Simulation summary

r²SCAN-D4/SMD//B3LYP-D4 run on aqueous reaction of water with the SiO2 model cluster Si(OSiH3)F2-OSiH3 that breaks the Si–O bond, 6 further explicit waters, in pure water, associative path (remark: this method missed its lab check; in ωB97M-V/SMD it lies below a neighboring minimum, so is no barrier from that side) finished: ΔG‡ of TS2 (2 H transfers) measured from the separated reactants at 25 °C = 11.7 kJ mol⁻¹
r²SCAN+rVV10 run on initially bare rutile GeO2(110), after replacing 3.7 O per nm² by S, 1.07 nm² cell (remark: a rebuilt layer, which a real surface needn't reach; from a provisional projection; sensitive to the slab's thickness) finished: avg. ICOHP (Ge–O back bonds, intact), before modification, surface Ge binding 1 added S = -6.27 eV, average Ge-O back-bond ICOHP after surface modification (unbroken bonds, surface Ge with 1 added S) = -5.73 eV
r²SCAN+rVV10//rev-vdW-DF2 run on CH3 on Ir(211) in the presence of preadsorbed Cp (1.6 × 10¹⁴ cm⁻²), 1.82 nm² cell (remark: the same calculation in rev-vdW-DF2 missed its lab check on clean surfaces) finished: adsorption energy ΔE_ads (exothermic negative) = -2.61 eV
r²SCAN+rVV10 run on clean InP(110) slab, Si atom (in H2ISi; bonded to 2 H and I, and to P of the surface) of reacted SiH2I2 (split into H2ISi (on In and P) and I (on In)), coverage 0.68 per nm² (remark: other products may be lower) finished: smallest bond length d(Si–H) = 1.48 Å, largest bonded Si–H distance = 1.49 Å, Si–I bond length = 2.50 Å, r(Si_ads–P_surf) = 2.21 Å, vertical position with respect to the top non-H surface atom prior to adsorption = 1.3 Å
r²SCAN with a full core hole run on amorphous 2:1:1 indium-gallium-zinc oxide, O atom (neighbours In at 2.10 Å (which has 6 O), In at 2.15 Å (5 O), In at 2.19 Å (4 O), In at 2.25 Å (5 O)), defect-free, quenched sample 7, 1 eV broadening, energy scale calibrated to ZnO's measured peak (remark: not checked against measurements; a learned potential made the glass) finished: X-ray absorption cross-section σ at O K-edge peak 1 of 4 = 1.00 Mb, peak absorption cross section at the oxygen K edge (2nd peak out of 4) = 0.82 Mb, O K-edge XAS peak height (absolute cross section, 3rd of 4 peaks) = 0.37 Mb, cross section at the 4th of 4 maxima in the O K-edge XANES = 0.39 Mb
PW6B95-D3(BJ)//ωB97X-D3(BJ) run on the gas-phase abstraction Ir(cod)Cp + CH3 → Ir(cyclo[CH2CH2CHCHCH2CHCHCH])Cp + CH4, cod: 1,5-cyclooctadiene (remark: the same calculation in ωB97M-V missed its lab check on activation energies) finished: enthalpy of the doublet transition state relative to the separated reactants at 298 K = 24.4 kJ mol⁻¹
r²SCAN-D4//ωB97X-D3(BJ) run on the gas-phase dissociative ionization e⁻ + In(OH)(Me-amd)2 → In(Me-amd)2 + OH⁺ + 2 e⁻, Me-amd: N,N'-dimethylacetamidinato (remark: not checked against measurements) finished: minimum energy thermochemically required for the reaction at 0 K = 16.76 eV
ωB97M-V/SMD//B3LYP-D4 run on the aqueous cleavage of the Ge-O bond of Ge(OGeH3)2(OH)-OGeH3 (a cluster model of GeO2) by water, 3 further explicit waters, in pure water, an alternative to the lowest path found, associative path (remark: this method missed its lab check) finished: Gibbs energy of activation at 25 °C taken as the largest increase from the reactants or any preceding minimum = 68.1 kJ mol⁻¹
DFT-r2SCAN run on Zn2SnO4 (P4122) doped to 3.1×10²¹ cm⁻³ with W on the Zn sublattice (12.5% of sites), periodic array of neutral dopants, site beside 6 O, at the undoped r2SCAN lattice, site symmetry 2, no spin-orbit coupling (remark: not checked against measurements; the valence band edge is ill-defined) finished: shift on doping of the fourth-lowest level into which the valence band edge splits (majority spin) = 7.886 eV, spectral weight of the fourth-lowest level into which the valence band edge splits (majority spin) = 7 %
DD-PBE0 on HSE06 geometries run on monoclinic zirconia (P2_1/c, monoclinic), carbon–chlorine defect pair (C_O–Cl_O), charge -2, spin 1/2, on the O site with 4 Zr at a mean 2.21 Å and the O site with 3 Zr at a mean 2.09 Å, about C1 symmetry, nucleus: O with 4 Zr at 2.15 to 2.28 Å, 3.75 Å from the atom with the most spin (remark: the sign means little, as η is near 1) finished: electric quadrupole interaction constant eQV_zz/h of O-17 = -0.45 MHz
rev-vdW-DF2//r²SCAN+rVV10 run on SiH(NMe2)3 adsorbed on bare β-Si3N4(0001), coverage 0.67 per nm², intact (remark: not checked against measurements; the surface is metastable, as it has a lower form; at best metastable, as a reacted form is lower in r2SCAN+rVV10) finished: adsorbate binding energy Eb (more negative = stronger binding) = -3.08 eV
r²SCAN ΔSCF run on amorphous In-Zn mixed oxide with a molar In-to-Zn ratio of 1:2, defect-free, quenched sample 5 (remark: such values missed their lab check; a learned potential made the glass) finished: shift in mean XPS binding energy difference (O 1s − In 3d), referenced to crystalline In2O3 = -0.01 eV, shift in mean XPS binding energy difference (O 1s − Zn 2p), referenced to crystalline ZnO = -0.55 eV
LC-ωPBE-D3(BJ)/SMD//B3LYP-D4 run on the aqueous cleavage of the Hf-O bond of Hf(OH)F2-OHf(OH)3 (a cluster model of HfO2) by HF, 3 further explicit waters, etchant at 1 mol/L, a path on which the metal first binds the new group (remark: this method missed its lab check; includes the metal's uptake of water; the metal may hold too few waters; forms with a further bridge, which can be much lower, were left out) finished: ΔG of the reactant complex vs. separated reactants (25 °C) = -102.1 kJ mol⁻¹, G_rel of the Hf–F bond-forming, H-transfer transition state TS1 (25 °C, zero at separated reactants) = -83.5 kJ mol⁻¹, Gibbs energy with respect to the infinitely separated reactants of the intermediate with the bond intact and a new group other than water coordinated to the metal at 25 °C = -169.5 kJ mol⁻¹, G_rel(TS2) at 25 °C (Hf–O bond rupture, isolated reactants = 0) = -104.4 kJ mol⁻¹, ΔG(separated reactants → product complex) at 25 °C = -125.5 kJ mol⁻¹
r²SCAN+rVV10 run on one Se atom on free-standing monolayer 1H-WSe2 with two Se vacancies, one in each face and as close as they can be, where it lands finished: highest harmonic normal-mode frequency of the guest with all host atoms fixed = 235 cm⁻¹, harmonic frequency of the adsorbate's 2nd highest mode (frozen substrate) = 202 cm⁻¹, 3rd highest guest harmonic frequency in the rigid-membrane approximation = 198 cm⁻¹
DFT-HSE06 run on diamond cubic Si (Fd-3m), Au on Si's site next to interstitial Li, charge -1, spin 1/2, about C1 symmetry, nucleus: Si with 4 Si at 2.36 to 2.37 Å, 3.86 Å from the atom with the most spin (remark: the isotropic part lacks core polarization) finished: ²⁹Si A-tensor principal component of least magnitude = -20.5 MHz, intermediate-magnitude principal value of the ²⁹Si hyperfine tensor = -21.1 MHz, largest-magnitude principal value of the ²⁹Si hyperfine tensor = -32.7 MHz
DFT-PBEsol run on α-cristobalite SiO2(101) with a single-silanol density of 4.9 nm⁻², band of the torsion of OH bonded to Hf (the lower in wavenumber of 2 such; one mode per cell) at the reacting site before the step O-Hf(C5H5)(OH)2* + H2O → O-Hf(OH)3* + CpH (earlier: HfCp(NMe2)3 binds at O-H and loses NMe2 as HNMe2, then H2O replaces the grafted group's NMe2 with OH, releasing HNMe2 (twice)), 1.6 nm² cell (remark: such values missed their lab check in r2SCAN+rVV10; less sure, as it couples to atoms that were held) finished: ν̃_harm = 512 cm⁻¹